When Mg4Te3SO16 (P-43m) is calculated with r2SCAN (remark: doubtful: the cell and its end members may not have kept one structure), the mixing energy relative to MgSO<sub>4</sub> and MgTeO<sub>4</sub> in the F-43m structure is 9.859 meV/atom.
We ran r2SCAN+rVV10 on a Ta<sub>Ti</sub> center in L21 TiCu<sub>2</sub>Al (1-in-8 replacement) and found that its density of states within about 0.4 eV of the Fermi energy is 0.415 states/eV per atom.
We ran PBEsol on barium vanadium sulfide (Ba<sub>2</sub>VS<sub>4</sub>) (I4/mmm) and found that its c<sub>13</sub> is 34.86 GPa, its c<sub>33</sub> is 113.3 GPa, its c<sub>44</sub> is 24.26 GPa, its maximum atom-resolved spin moment is 0.707 μ_B, its Poisson's ratio from the Hill-averaged bulk and shear moduli is 0.291 and its polycrystalline longitudinal sound velocity is 4.871 km/s.
When magnesium ruthenium phosphide (Mg<sub>2</sub>Ru<sub>2</sub>P) (P4/mbm) is calculated with PET-OMAD-S (machine-learned potential), the Voigt–Reuss–Hill shear modulus is 59.94 GPa, the E<sub>VRH</sub> is 156.3 GPa, the c<sub>11</sub> is 276.0 GPa, the c<sub>12</sub> is 165.6 GPa, the c<sub>13</sub> is 53.07 GPa and the c<sub>33</sub> is 178.1 GPa.